Computed values

Formula & System & Functional & Remark & Shortest Mn–Ge interatomic distance [Å] & Manganese–germanium separation for the 2nd through 4th closest neighboring germanium atoms [Å] \\
\hline
zinc blende GeSi & Mn replacing Si, ordered structure, neutral charge state, 3 unpaired electrons & r²SCAN & rough, as its electronic state depends on the k-points & 2.43 & 2.46 \\